Simulation summary

1. Si2CGe in #156, Ga-on-Si substitution (3-fold site), substituted fraction x = 1/18: GGA-PBE lattice constant a 3.466 Å, lattice constant c 5.974 Å, mean distance from the doped site to its 3 nearest neighbours 2.226 Å, change in volume per atom 0.557 %
2. PdAsP in Cc, Ag substituting for Pd, 25% Ag: DFT-LDA lattice constant a 6.908 Å, lattice constant b 6.070 Å, lattice constant c 6.048 Å, mean distance from the doped site to its 4 nearest neighbours 2.448 Å, change in volume per atom 2.105 %